DFT results

1. Mg1 P2 Si5 [P4̄m2]: r2SCAN bulk modulus 87 GPa
2. Ba21 F12 O1 S8 Se6 [Cm]: r2SCAN energy of formation -3.06 eV/atom
3. Nb3Se8Br4 [P-1]: r2SCAN+rVV10 density 5.14 g/cm³, energy above competing phases 27 meV/atom, cohesive energy 3.98 eV/atom
4. Be1 O3 Sr2 [Cmce], (010) facet: r2SCAN+rVV10 ionization energy 3.17 eV